Calculated properties

* In2AuNi2 (P3m1): PET-OMat-S (machine-learned potential) cell volume per atom 17 A^3/atom